trigonal Mg₂HgZnS₄ [#156] was studied in LDA, where its formation energy equals -1.02 eV per atom.

Within r2SCAN+D3(BJ)-ATM, tetragonal LaLuCu₂O₂S₂ [#99] is found to have a lowest zone-center optical phonon frequency (negative if imaginary) of 50.01 1/cm, a mean electronic dielectric constant ε∞ of 6.785 and a long-wavelength refractive index n∞ averaged over polarisation directions of 2.605.

GaBP2 [P3m1] was studied in PBEsol, where its cell volume per atom equals 15.6 Å³ per atom.

WHfNbO6 [P1] (on the lattice of WHfTiO6) was studied in PBEsol, where its mean nearest-neighbour (NN) spacing equals 1.870 Å and its mean distance d_avg of the 4 nearest atoms from the Nb site equals 1.869 Å.